Calculated properties

hybrid DFT (HSE06) predicts that a Pt substitutional on Ir (site 2 of 2) in orthorhombic MoIr2 (Pnma, No. 62) (1-in-16 replacement) has a substitution energy of 0.3 eV.
DFT-PBEsol predicts that a Ru substitutional on Ge in chalcopyrite CdGeAs2 (1-in-8 replacement) has a substitution energy of 1.1 eV.
vdW-DF-C09 predicts that a Ga substitutional on Ge (site 1 of 3) in monoclinic ordered Sn0.4Ge0.6S0.4Se0.6 (Cm, No. 8) (1-in-9 replacement) (remark: doubtful: it includes the strain energy of another functional's geometry) has a substitution energy of -0.1 eV.
AM05 predicts that a Na substitutional on Mg in cubic ordered Mg0.75Hg0.25S (P-43m, No. 215) (1-in-12 replacement) (remark: doubtful: it includes the strain energy of another functional's geometry) has a substitution energy of 2.5 eV.
hybrid DFT (HSE06) predicts that an I substitutional on Te in hexagonal Pt2Te (P63/mmc, No. 194) (1-in-8 replacement) has a substitution energy of 1.5 eV.
hybrid DFT (HSE06) predicts that a Ni substitutional on Al (6-fold site) in orthorhombic Al2SiO5 (Pnnm, No. 58) (1-in-8 replacement) has a substitution energy of 5.3 eV.
PBEsol+D3(BJ) gives Sb substituting for Se in CdSe (Fm-3m) (1 in 27) (remark: doubtful: it includes the strain energy of another functional's geometry) a substitution energy of 1.9 eV.
r2SCAN+rVV10 gives a Si substitutional on C in tetragonal ordered Hg0.5Zn0.5C2N2Se2 (I-4, No. 82) (1-in-8 replacement) (remark: doubtful: it includes the strain energy of another functional's geometry) a substitution energy of 0.9 eV.
r2SCAN+SOC gives a Br substitutional on Te in hexagonal Sc3As2Te (P63/mmc, No. 194) (1-in-8 replacement) (remark: doubtful: it includes the strain energy of another functional's geometry) a substitution energy of 0.2 eV.
OFR2 predicts that a Cd substitutional on Au (next to 5 Au and 6 Cu) in orthorhombic Au6Cu5 (Immm, No. 71) (1-in-18 replacement) (remark: doubtful: it includes the strain energy of another functional's geometry) has a substitution energy of -0.1 eV.
rVV10 predicts that a Cu substitutional on Ta (site 1 of 2) in 6R-TaS2 (1-in-8 replacement) has a substitution energy of 3.2 eV.
DFT-PBEsol gives a Sr substitutional on La in cubic La3CSb (Pm-3m, No. 221) (1-in-24 replacement) a substitution energy of 0.4 eV.